Computed values

formula, space group, case, method, remark, result
Cr6GaP, Pm-3, -, SevenNet-l3i5 (machine-learned potential), without LO-TO splitting, highest Γ-point phonon frequency 339 1/cm
CoH6NaSr, F-43m, -, MACE-MPA-0 (machine-learned potential), -, lowest zone-center optical phonon frequency (negative if imaginary) 135.5 1/cm
ordered In0.875Ga0.125Se0.625S0.375, P3m1, pressurized to 4.5 GPa, rVV10, -, mean atomic volume 25.9 Å³/atom
Al2NiTi2, R3m, -, SevenNet-0 (machine-learned potential), -, single-crystal elastic constant C44 16.82 GPa; νH 0.455; polycrystalline longitudinal elastic wave velocity vl 5.312 km s⁻¹; isotropic aggregate VS 1.526 km s⁻¹; Debye temperature from elastic constants 208.6 K